First-principles data

- CaWO4 (I41/a): r2SCANh static k value 10.1 [measured: static permittivity = 10 (ceramic, microwave frequency)]
- orthorhombic Fe5Ir (Cmmm): DFT (PBEsol) average phonon-limited current spin polarization 20 %, largest phonon-limited transport spin polarisation along any direction 25 %, magnitude of the mean phonon-limited current spin polarization 20 %, electrical resistivity due to phonon scattering at 300 K along the least resistive direction 10.56 μΩ·cm